DFT results

1. triclinic Cs1 O8 Pu1 S2 (P-1): r2SCAN meta-GGA net magnetic moment μ 0.4 Bohr magnetons per atom